Simulation summary

NbSiC2 (space group R3m) was studied in r²SCAN, where its ρ equals 4.897 g cm⁻³, its average nearest-neighbour interatomic distance equals 1.960 Å, its a-axis length equals 3.201 Å, its lattice parameter c equals 16.62 Å and its mean distance d_avg of the 4 nearest atoms from the Nb site equals 2.082 Å.

Li3H3I2ClBr3 (space group #8) was studied in PBEsol, where its mean interatomic distance between lithium and its 4 nearest neighbouring atoms equals 2.572 Å.

CSi7 (space group #38) was studied in r²SCAN, where its compression modulus equals 106 GPa.

yttrium niobate (space group #13) (-1.2% [100] uniaxial strain) was studied in PBEsol, where its lowest Γ-point phonon frequency excluding acoustic modes (imaginary reported as negative) equals 139.6 cm^-1.